{"formula": "YTiS", "sg": "P4/nmm", "xc": "PBEsol", "B_0 [GPa]": 98}
{"formula": "Cd6Se3Te2S", "sg": "P31m", "xc": "HISS", "m_e* [m_e]": 0.13}